Computed values

At the r2SCAN level, Sc$_{6}$MnIn$_{2}$ (P$\bar{6}$2m) shows a volume-specific absorption cross-section σ$_{abs}$/V of a small sphere in H₂O (400–700 nm) of 19 μm²/μm³ and a volume-specific absorption cross-section σ$_{abs}$/V of a small sphere in H₂O (700–1350 nm) of 7.1 μm²/μm³.
According to r²SCAN+rVV10, C$_{7}$H$_{12}$INO (P$\bar{1}$) has a m$_{e}$* of 7.40 mₑ.
According to r2SCAN, Au$_{2}$Zn$_{8}$In (C2/m) has a volume-specific absorption cross-section σ$_{abs}$/V of a small sphere in H₂O (400–700 nm) of 7.3 μm²/μm³ and a volume-specific absorption cross-section σ$_{abs}$/V of a small sphere in H₂O (700–1350 nm) of 2.3 μm²/μm³.
According to r2SCAN, Cr$_{6}$AlP (Pm$\bar{3}$) has an elastic shear modulus of 135 GPa, a Young modulus of 277 GPa, a Poisson's ratio of 0.03, a ρ of 6.51 g/cm3, a bulk modulus of elasticity of 98.0 GPa and an A^U of 0.03.